Calculated properties

With PET-MAD-S 1.6 (machine-learned potential), we obtain for CsGeTaS₅ (P1̄, no. 2) a volume per atom of 27 Å3/atom.
With PBEsol, we obtain for beryllium-site boron in beta-BeH₂O₂ (sublattice concentration 1/8) (remark: doubtful: the cell isn't fully relaxed) an energy of substitution of 4.2 eV.